First-principles data

CaYLi2Ga2 (P-3m1) was studied in DFT-r2SCAN, where its energy of formation equals -0.39 eV per atom.
MnAlCl6 (C2/m) was studied in r²SCAN+rVV10, where its mean distance from the Mn site to its 6 nearest neighbours equals 2.378 Å.
Within r²SCAN+D3(BJ), C14H10N4S4 (C2/m) is found to have a volume of 10.9 Å³ per atom.
PbSnMgTe3 (C2/c) (C2 order with 71% unlike pairs) was studied in M11 (remark: doubtful: a label or description may not fit the structure that was computed), where its median energy of the optical transitions equals 6.795 eV.
Within r²SCAN+D3(BJ), Hf3TaS2Se4Te2 (P3m1) (remark: doubtful) is found to have a lattice constant c of 52.57 Å.
Within PET-OMAD-S (machine-learned potential), Ba2PbGe2O7 (I4/mmm) (at 10 GPa) is found to have a volume of 12.4 Å³ per atom.
FeNi7B4 (Cmm2) was studied in DFT-HSE06 (remark: doubtful), where its volume equals 8.8 Å³ per atom.
IrAl8 (I4/mmm) was studied in DFT-r2SCAN, where its volume equals 15.2 Å³ per atom.